DFT results

## gaseous Al(HCOO)(CH3)2
ωB97X-D3(BJ) results
dipole moment: 1.08 D

## gaseous TeCl(OiPr), name: chloro(isopropoxo)tellurium
ωB97M-V without VV10//ωB97X-D3(BJ) results
dipole moment: 2.19 D

## gaseous Al(GeH3)Cl2, name: dichloro(germyl)aluminium
ωB97M-V without VV10//ωB97X-D3(BJ) results
dipole moment: 1.33 D

## gaseous Sb(OEt)3
PBE0-D3(BJ) results
dipole moment: 1.33 D
HOMO energy: -7.47 eV
computed HOMO-LUMO gap: 6.80 eV
zero-point energy: 552.6 kJ/mol
standard entropy at 298 K: 515 J/(mol K)
harmonic wavenumber of the strongest infrared band: 1091 cm-1

## gaseous RhH(C2H4)(SiH3)Cp
ωB97X-D3(BJ) results
dipole moment: 2.69 D

## pair of neutral N and Na atoms in vacuum, sign convention: + for a positive Na end, state: lowest found
scalar-relativistic r2SCAN results
dipole moment (1.3 Å apart): 5.85 D
dipole moment (1.4 Å apart): 5.75 D
dipole moment (1.5 Å apart): 6.06 D
dipole moment (1.6 Å apart): 6.32 D
dipole moment (1.8 Å apart): 6.91 D
dipole moment (2 Å apart): 5.73 D

## pair of neutral K and Zr atoms in vacuum, sign convention: + for a positive Zr end, state: lowest found
scalar-relativistic r2SCAN results
dipole moment (0.25 Å apart): 2.29 D
dipole moment (0.3 Å apart): 1.69 D
dipole moment (0.35 Å apart): 0.70 D
dipole moment (0.4 Å apart): 0.92 D
dipole moment (0.45 Å apart): 0.73 D
dipole moment (0.5 Å apart): 0.57 D

## gaseous ZrFCl2, name: dichlorofluorozirconium
ωB97M-V without VV10//ωB97X-D3(BJ) results
dipole moment: 0.26 D

## gaseous Ti(C11H23N2)2Cl2 (C11H23N2 has SMILES CCCCC(=NC(C)C)[N-]C(C)C), from the crystal with space group Pccn, 4 formula units per primitive cell
rev-vdW-DF2 results
dipole moment: 6.01 D
mean Ti-Cl bond length: 2.288 Å
mean Ti-N bond length: 2.102 Å

## gaseous YCl2, name: yttrium dichloride
ωB97M-V without VV10//ωB97X-D3(BJ) results
dipole moment: 2.98 D

## gaseous CuCp(py), name: (cyclopentadienyl)(pyridine)copper
ωB97M-V without VV10//ωB97X-D3(BJ) results
dipole moment: 7.56 D

## gaseous Nb(NtBu)Cl, name: (tert-butylimido)chloroniobium
ωB97M-V without VV10//ωB97X-D3(BJ) results
dipole moment: 3.05 D